Simulation summary

Formula, Space group, Method, Work function [eV]
hexagonal Ti₂VMoC₄(101̄0) slab, P6₃/mmc, r²SCAN, 3.89